Within HSE06, the (Be_B–Be_B) defect complex in zinc-blende boron nitride (in its lowest form at each charge) (remark: the pair may not be bound; not checked against measurements) is found to have a (-1/-2) charge transition level above the VBM at -1.5% hydrostatic volume change of 1.356 eV, a (-1/-2) charge transition level above the VBM at +1.5% hydrostatic volume change of 1.327 eV, an ε(-1/-2) − E_VBM at -2% (001) biaxial strain, lowest-energy orientation of 1.393 eV, an ε(-1/-2) − E_VBM at +2% (001) biaxial strain, lowest-energy orientation of 1.193 eV, a thermodynamic transition level (-1/-2) relative to the valence band maximum, uniaxial stress along [110] giving -1% strain, energetically preferred orientation of 1.378 eV and a thermodynamic transition level (-1/-2) relative to the valence band maximum, uniaxial stress along [110] giving +1% strain, energetically preferred orientation of 1.301 eV.
The (Mg_Al–Cu_i) defect complex in alpha-aluminium oxide (in its lowest form at each charge) was studied in HSE06 (remark: the supercell may bias an open shell's anisotropy; not checked against measurements), where its (+1/0) charge transition level above the VBM at -1.5% hydrostatic volume change equals 3.301 eV, its (+1/0) charge transition level above the VBM at +1.5% hydrostatic volume change equals 3.310 eV, its defect level E(+1/0) − Ev, (001) biaxial strain of -2% equals 3.339 eV, its defect level E(+1/0) − Ev, (001) biaxial strain of +2% equals 3.040 eV, its thermodynamic transition level (+1/0) relative to the valence band maximum, uniaxial stress along [100] giving -1% strain, energetically preferred orientation equals 3.332 eV and its thermodynamic transition level (+1/0) relative to the valence band maximum, uniaxial stress along [100] giving +1% strain, energetically preferred orientation equals 3.291 eV.
Within HSE06, the (Au_Si–N_Si) defect complex in c-elemental silicon (in its lowest form at each charge) (remark: the spin is unsure) is found to have a (0/-1) charge transition level above the VBM at -1.5% hydrostatic volume change of 0.738 eV, a (0/-1) charge transition level above the VBM at +1.5% hydrostatic volume change of 0.737 eV, an ε(0/-1) − E_VBM at -2% (001) biaxial strain, lowest-energy orientation of 0.545 eV, an ε(0/-1) − E_VBM at +2% (001) biaxial strain, lowest-energy orientation of 0.479 eV, a thermodynamic transition level (0/-1) relative to the valence band maximum, uniaxial stress along [110] giving -1% strain, energetically preferred orientation of 0.632 eV and a thermodynamic transition level (0/-1) relative to the valence band maximum, uniaxial stress along [110] giving +1% strain, energetically preferred orientation of 0.710 eV.
Si on Ga's site next to Si on Ga's site in zinc-blende GaP (space group F-43m) (in its lowest form at each charge) was studied in HSE06 (remark: not checked against measurements), where its (+1/0) charge transition level above the VBM at -1.5% hydrostatic volume change equals 2.016 eV, its (+1/0) charge transition level above the VBM at +1.5% hydrostatic volume change equals 2.009 eV, its ε(+1/0) − E_VBM at -2% (001) biaxial strain, lowest-energy orientation equals 1.939 eV, its thermodynamic transition level (+1/0) relative to the valence band maximum, uniaxial stress along [110] giving -1% strain, energetically preferred orientation equals 1.955 eV and its thermodynamic transition level (+1/0) relative to the valence band maximum, uniaxial stress along [110] giving +1% strain, energetically preferred orientation equals 2.044 eV.
The (N_C–H_i) defect complex in 4H-carborundum (in its lowest form at each charge) was studied in HSE06 (remark: the pair may not be bound; not checked against measurements), where its (+2/0) charge transition level above the VBM at -1.5% hydrostatic volume change equals 1.178 eV, its (+2/0) charge transition level above the VBM at +1.5% hydrostatic volume change equals 1.180 eV, its defect level E(+2/0) − Ev, (001) biaxial strain of -2% equals 1.081 eV, its thermodynamic transition level (+2/0) relative to the valence band maximum, uniaxial stress along [100] giving -1% strain, energetically preferred orientation equals 1.108 eV and its thermodynamic transition level (+2/0) relative to the valence band maximum, uniaxial stress along [100] giving +1% strain, energetically preferred orientation equals 1.161 eV.
The (Mg_Al–Ti_Al) defect complex in wurtzite aluminium nitride (in its lowest form at each charge) was studied in HSE06 (remark: its two charges lie on unlike sites or axes; not checked against measurements), where its (0/-1) charge transition level above the VBM at -1.5% hydrostatic volume change equals 4.142 eV, its (0/-1) charge transition level above the VBM at +1.5% hydrostatic volume change equals 4.045 eV, its defect level E(0/-1) − Ev, (001) biaxial strain of -2% equals 4.421 eV, its defect level E(0/-1) − Ev, (001) biaxial strain of +2% equals 3.751 eV, its thermodynamic transition level (0/-1) relative to the valence band maximum, uniaxial stress along [100] giving -1% strain, energetically preferred orientation equals 4.152 eV and its thermodynamic transition level (0/-1) relative to the valence band maximum, uniaxial stress along [100] giving +1% strain, energetically preferred orientation equals 4.027 eV.
The (La_Zr–Y_Zr) defect complex in ordered Hf0.5Zr0.5O2 (space group Pc, No. 7) (an ordered alloy, in its lowest form at each charge) was studied in HSE06 (remark: the pair may not be bound; its two charges lie on unlike sites or axes; not checked against measurements), where its (0/-2) charge transition level above the VBM at -1.5% hydrostatic volume change equals 1.110 eV, its (0/-2) charge transition level above the VBM at +1.5% hydrostatic volume change equals 1.071 eV, its defect level E(0/-2) − Ev, (001) biaxial strain of -2% equals 1.131 eV, its defect level E(0/-2) − Ev, (001) biaxial strain of +2% equals 1.062 eV, its (0/-2) charge transition level above the VBM at -1% strain under uniaxial stress along [100] equals 1.107 eV and its (0/-2) charge transition level above the VBM at +1% strain under uniaxial stress along [100] equals 1.068 eV.
The Au_Zn defect in B4 zinc(II) oxide (in its lowest form at each charge) was studied in HSE06 (remark: not checked against measurements), where its (0/-1) charge transition level above the VBM at -1.5% hydrostatic volume change equals 1.561 eV, its (0/-1) charge transition level above the VBM at +1.5% hydrostatic volume change equals 1.507 eV, its defect level E(0/-1) − Ev, (001) biaxial strain of +2% equals 1.581 eV, its thermodynamic transition level (0/-1) relative to the valence band maximum, uniaxial stress along [100] giving -1% strain, energetically preferred orientation equals 1.524 eV and its thermodynamic transition level (0/-1) relative to the valence band maximum, uniaxial stress along [100] giving +1% strain, energetically preferred orientation equals 1.552 eV.